DFT results

Task: estimate the r2SCAN+rVV10 result for a single Co adatom on Al(111) with 0.25 ML Mg substituted into the top layer (remark: functionals disagree on its spin; the added element's arrangement is assumed).
Answer: dTS(ad–Al), shortest, lowest-barrier hop 2.30 angstrom, height above the topmost atom of the clean surface at the saddle point of the lowest-barrier hop 1.45 angstrom and abs(ms) of the adatom from Hirshfeld partitioning, saddle point of the lowest-barrier hop 1.97 μ_B